Simulation summary

An O atom (bonded to 2 Ga and 2 Zn; to 1 Ga and 2 Zn without the defect; 3.17 Å from the defect) at an O vacancy holding one H (charge -1; as H on metal; the missing O was bonded to 2 In and 2 Zn; nearest metals In at 1.7 Å, Zn at 1.9 Å, In at 2.1 Å, Zn at 2.4 Å and Ga at 3.4 Å) in amorphous InGaZnO4 (cooled at 3 K/ps) was studied in HSE06 on r²SCAN geometries (remark: such values missed their lab check; a learned potential made the glass; it may ionize in a larger cell; metals trap two of the electrons, and in HSE06 such forms are almost never as stable as charge +1), where its ¹⁷O NMR quadrupolar coupling parameter C_Q equals 1.97 MHz.

Within HSE06 ΔSCF, a Si atom (bonded to 4 O at 1.58 to 1.68 Å; 0.7 Å into the amorphous SiO2 from the interface) in a stack of a-SiO$_{2}$/r-SnO$_{2}$(101) (remark: atoms' shifts narrowly missed their lab check; one small model of the interface; the frozen core made Si's shifts 12% too large in test molecules) is found to have a silicon 2p binding energy minus its average over the interior of the amorphous SiO$_{2}$ layer of -0.44 eV.

Within ωB97M(2) with measured sublimation enthalpies, the reaction 1/2 [RuCl2(CO)3]2(g) + H2O(g) → Ru(s) + CO2(g) + 2 CO(g) + 2 HCl(g) (remark: the same calculation in ωB97M-V missed its lab check) is found to have a reaction enthalpy at 298 K of 2.07 eV.

Within HSE06 ΔSCF on r²SCAN+rVV10 geometries, a Cl atom (bonded to Si, and to Al of the surface) of intact adsorbed SiHCl3 on a-Al$_{2}$O$_{3}$ (7.2 F/nm²) (coverage 0.90 per nm²) (remark: its lab check passed, but had no case like this; one small patch, and a learned potential made the glass; the surface is metastable, as it has a lower form; at best metastable, as a reacted form is lower) is found to have an E$_{B}$(Cl 2p3/2) (adsorbate-free surface E$_{vac}$ = 0, calibrated to one experimental line) of 207.03 eV.